crystal	space group	case	functional	result
NiPt$_6$Fe	No. 123	+2% biaxial strain parallel to (001)	SCAN+rVV10	density of states within about 0.2 eV of the Fermi level 0.849 states/eV per atom; spin polarisation near the Fermi level -12.34 %; largest spin moment on one atom 3.513 μB
FeTaSc$_2$	No. 44	-	OFR2	density of states within about 0.2 eV of the Fermi level 0.627 states/eV per atom; mean Fermi velocity 3.249 10⁵ m/s